First-principles data

With r2SCAN+rVV10, we obtain for Np(HPO3)2 in C2/m a m*_e (∥ layers) of 6.6 m_0, an electron density-of-states effective mass of 16 m_0, a N_c at 300 K of 1.5e+21 cm^-3, an energy distance to the next-lowest conduction band with the same spin orientation of 0.10 eV, an effective mass (holes) of 7.0 m_0 and an in-plane hole effective mass of 4.6 m_0.